First-principles data

r²SCAN predicts that HfZrMo4O16 [C2/m] (+1% uniaxial strain along [100]) (remark: doubtful) has a conduction-band effective mass of 0.96 m0.
PBEsol+SOC predicts that Fe$_2$Co$_5$Ni$_2$Si [No. 123] has an average DOS within approximately ±0.2 eV of the Fermi level of 1.874 states/eV per atom.